Simulation summary

According to ωB97M-V//ωB97X-D3(BJ), the gas-phase dissociation 4-MeOC6H4NH2⁺ → C7H8NO⁺ (SMILES COc1ccc([NH])cc1) + H (parent molecule: 4-methoxyaniline) (remark: not checked against measurements) has a dissociation energy at 0 K of 3.81 eV. At the r²SCAN+rVV10 level, a single Ru adatom on two layers of pseudomorphic Ta on Mo(110) (remark: the added element's arrangement is assumed) shows a nearest-neighbour distance to Ta at the preferred adsorption site of 2.42 Å, an adatom height at the lowest-energy site, relative to the outermost atom of the clean surface of 1.76 Å, a Bader charge in the most favourable adsorption site of -0.92 e and a magnitude of the adatom's Hirshfeld magnetic moment (spin only) at the lowest-energy site of 0.00 μB. According to rev-vdW-DF2, the band of the Si-N stretch of NH2 bonded to Si (mixed with the motion of the slab's own bonds; rock of NH2 bonded to Si; 2 modes per cell) at the reacting site before the step N-H* + HfCl4 → N-HfCl3* + HCl on α-cristobalite SiO2(101) at a coverage of 4.9 NH2 nm⁻² (simulation cell of 1.6 nm²) (remark: not checked against measurements; one of several forms of this termination) has a surface-normal component of the infrared intensity per cell of 69 km/mol. According to RPBE//rev-vdW-DF2, the reaction CH3C(O)CHCHCHC* → CH3C(O)CHCCHC* + H* on Ru(0001) has a forward barrier Ea,fwd, referenced to the adsorbed reactant of 0.33 eV. At the B2GP-PLYP-D3(BJ)//ωB97X-D3(BJ) level, the electron-induced heterolysis InH(NH2)2 → InH(NH2)⁺ + NH2⁻ in the gas phase (remark: not checked against measurements; a structure keeps a stray imaginary mode) shows a thermodynamic threshold (T = 0 K) of 9.11 eV. According to r²SCAN, the 10 O atoms (those within 4 Å of the defect) at an O vacancy holding one H (charge +1; as H on metal; the missing O was bonded to 2 Ga and 1 Zn; nearest metals Ga at 1.9 Å, Zn at 2.7 Å, Ga at 3.1 Å, Zn at 3.2 Å and Ga at 3.3 Å) in amorphous InGaZnO4 of low density (5.24 g/cm³) (remark: not checked against measurements; a learned potential made the glass; without the cell's charged background, about 0.2 eV higher per unit of positive charge) has an initial-state contribution to the mean oxygen 1s binding-energy shift from the same atoms in the absence of the defect of 0.07 eV. According to PBEsol + transition-state theory with r²SCAN vibrations, TiSi2 (Cmcm) (0.2 at.% excess Ti) (remark: the same calculation in r2SCAN missed its lab check on diffusion in compounds; leaves out a mechanism that could be faster; a lower path may exist) has a diffusion activation energy Q in the a direction at 300 °C for net transport of entire formula units (not tracer diffusion) of 5.13 eV, a lg(D∥a/(cm²/s)) for net, non-tracer transport of complete formula units, T = 100 °C of -66.7, a lg(D∥a/(cm²/s)) for net, non-tracer transport of complete formula units, T = 300 °C of -42.5 and a lg(D∥a/(cm²/s)) for net, non-tracer transport of complete formula units, T = 400 °C of -35.8. At the r²SCAN level, Si diffusing by the vacancy mechanism in molybdenum mononitride (Pnma, orthorhombic) (replacing molybdenum, paired with a molybdenum vacancy, axes b < c < a, rich limits from the pure elements or spontaneous vacancy formation, competing compounds not considered) (remark: this method missed its lab check; the perfect host can distort, which makes this less sure; a structure wasn't relaxed in its final electronic state; may not be converged with the cell's size; diffusion in real samples may be far faster) shows an activation energy for diffusion including vacancy formation in the molybdenum-rich limit of 3.03 eV and an activation energy for diffusion including vacancy formation in the nitrogen-rich limit of 2.01 eV. At the LAK + Landauer transport level, the fcc Cu(111) / Nb-terminated A15 Nb3Al(001) junction (listed from the bottom up, matched at 15:3 surface cells, strained by up to 1.7%, each crystal's close-packed rows turned from the last one's by 16°) (remark: the same calculation in r2SCAN missed its lab check on sharp joins of pure metals; an idealized interface; may not be converged) shows a specific resistance of 1.30 fΩ m², a mean probability of electron backscattering into the lower Cu for incidence from that side of 61.5 %, a mean interface reflection probability for electrons from the upper Nb3Al of 50.1 % and a conductance per area from the Landauer formula of 0.4292 ×10¹⁵ S/m². According to PBE0-D3(BJ)//ωB97X-D3(BJ), the gas-phase dissociative electron attachment e⁻ + InH(OEt) → In(OEt)⁻ + H (remark: not checked against measurements) has a thermodynamic threshold (T = 0 K) of 0.63 eV. At the r²SCAN+rVV10 level, a top Sc atom (originally bonded to 5 F) carrying 3 HCOO (the surface has 3 F fewer) on fivefold site of ScF3(100) (cell area 1.62 nm²) (remark: a state may be metastable) shows a Bader charge on Sc of 2.25 e, a sum of the Bader charges of the ligands of -2.15 e, an outward atomic displacement of Sc of 0.12 Å, a minimum bond length of the Sc atom to the surface of 1.98 Å and a no. of Sc-surface bonds left of 3. According to r²SCAN on r²SCAN+rVV10 geometries, a surface F atom (bonded to Hf; 0.5 Å below the adsorbate-free surface's top heavy atom) beside intact adsorbed hexafluoroacetylacetone (enol) on fluorinated monoclinic HfO2(-111), with 18.3 F per nm² (coverage 0.76 per nm²) (remark: the surface is metastable, as it has a lower form; a bond of the surface opens) has a ground-state QTAIM charge of F of -0.68 e and a Bader charge on core-ionised F, counting the hole's positive charge of 0.04 e. According to r²SCAN on r²SCAN+rVV10 geometries, Gd substituting for Hf paired with an O vacancy at the 180° domain wall on (010) in polar orthorhombic (Pca2₁) HfO2 (Pbca-type DW (tetragonal-mode reversal, no polar-layer shift), charge state +1, complex at (0, 0, 0) and (0.25, -0.25, -0.25) of the nonpolar parent, 3-coordinate O site, 53 Å² of DW per complex, DW migration with O crossing the cation plane) (remark: not checked against measurements; the defect partly reverses its neighbours; the defect changes its form as the wall passes; a layer can be half reversed, so the wall's places are only nominal; the defect's form is only metastable; a lower path may be missing; uncorrected for its images' field, which can attract the wall) has a ΔE‡ of the domain-wall step through the defect, easier direction of 1.121 eV, an Ea for the wall step through the defect, harder direction of 1.266 eV, an overall energy barrier for the domain wall to pass the defect, easier direction of 1.294 eV and an overall barrier to wall passage through the defect, higher-barrier direction of 1.507 eV. At the PBEsol + a Boltzmann size-effect model level, delta-Ga3Ni5 (averaged over crystal orientations, single-crystalline, specularity p = 0, a axis shorter than b) (remark: not checked against measurements; its bulk resistivity comes from a calculation that missed its lab check) shows a 295 K resistivity of a square nanowire, 5 nm × 5 nm cross-section of 39.9 μΩ cm, a 295 K resistivity of a square nanowire, 10 nm × 10 nm cross-section of 26.6 μΩ cm, a 295 K resistivity of a square nanowire, 20 nm × 20 nm cross-section of 19.8 μΩ cm and a 295 K resistivity of a square nanowire, 50 nm × 50 nm cross-section of 15.9 μΩ cm. According to r²SCAN + a Boltzmann size-effect model, PPd5Zn (P4/mmm, tetragonal) (monocrystalline, zero surface specularity, mean over crystallographic orientations) (remark: not checked against measurements; its bulk resistivity comes from a calculation that missed its lab check) has a resistivity at 295 K for a film thickness of 5 nm of 27.4 μΩ cm, a resistivity at 295 K for a film thickness of 10 nm of 20.0 μΩ cm, a resistivity at 295 K for a film thickness of 20 nm of 16.0 μΩ cm and a resistivity at 295 K for a film thickness of 50 nm of 13.6 μΩ cm. According to rev-vdW-DF2, atomic H adsorbed on Si-terminated CoSi2(111) precovered with 13.5 Si per nm² (A = 1.12 nm²) has a nearest surface Si distance from adsorbate H of 1.50 Å.